TaZr2SiC4 (P3m1), +3% biaxial strain in the (11-20) plane by DFT (PBEsol) → density of states within about 0.2 eV of the Fermi level 0.400 states/eV per atom, energy relative to the unstrained cell 23.77 meV/atom, mean in-plane stress, positive in tension 8.948 GPa
Rb2TiCl4Br2 (I4/mmm) by DFT (PBEsol) → calculated band gap 1.72 eV